DFT results

When In substituting for Al (next to 6 Al and 6 Cu) in NiCu2Al2 [R3m] (1 in 14) is calculated with r2SCAN meta-GGA, the lattice constant a is 2.702 Å, the lattice constant c is 30.36 Å, the mean distance from the doped site to its 12 nearest neighbours is 2.717 Å and the change in volume per atom is 1.844 %.